Computed values

When TlBiTeSe [C2/m] is calculated with MACE-MPA-0 (machine-learned potential), the V/N is 33.6 A^3/atom.
We ran GGA-PBE on the barium titanium tin oxide Ba2TiSnO6 [P4/mmm] ((001) biaxial strain, ε = +2.4%) and found that its theoretical VBM–CBM gap is 1.76 eV.
When C2N2S2Sr [C2/c] is calculated with GGA-PBEsol (remark: doubtful), the direction-averaged hole mass m_h (harmonic mean) is 1.530 m_0.
We ran LDA on cubic barium metatitanate and found that its compression modulus is 195 GPa. Experiment gives BaTiO3 (Pm-3m) a bulk modulus of 200 GPa (cubic perovskite).
We ran GGA-PBEsol on the indium gallium arsenide InGaAs2 [P3m1] (-1.5% (0001) biaxial strain, out-of-plane dimension fixed) and found that its lowest q = 0 optical phonon frequency ν_opt (minus sign if imaginary) is 41.51 cm⁻¹.
When the yttrium scandium gallium nitride Y3Sc2GaN6 [P2/m] is calculated with r²SCAN, the mean distance d_avg of the 4 nearest atoms from the Ga site is 2.230 Å.
When NaKMnF4 [I4mm] is calculated with CHGNet 0.3.0+D3(BJ) (machine-learned potential), the V/N is 15.9 A^3/atom.
When intermetallic CaMnCo10 [P6/mmm] is calculated with PET-OMat-S (machine-learned potential), the formation energy is 0.18 eV/atom.
We ran GGA-PBEsol on the sodium silver chloride NaAgCl2 [P-3m1] ((0001) biaxial strain, ε = -1.5%) and found that its lattice parameter a is 3.875 Å, its c lattice constant is 19.17 Å, its ρ is 4.032 g/cc, its mean nearest-neighbour (NN) spacing is 2.744 Å, its shortest Cl nearest-neighbour distance is 2.721 Å and its longest center-to-vertex distance in the Cl coordination polyhedron is 2.777 Å.
We ran GGA-PBEsol on AlAsIn2P2 [P3m1] and found that its compression modulus is 68 GPa.
When the gallium aluminum phosphide Ga5AlP6 [P3m1] is calculated with GGA-PBE, the V/N is 20.9 A^3/atom.
We ran PET-MAD-S 1.6 (machine-learned potential) on the indium gallium antimonide InGaSb2 [R-3m] and found that its G_H is 22.90 GPa, its Hill-averaged Young's modulus is 60.11 GPa, its elastic modulus C11 is 81.63 GPa, its elastic modulus C12 is 32.24 GPa, its elastic modulus C13 is 45.90 GPa and its elastic modulus C33 is 68.98 GPa.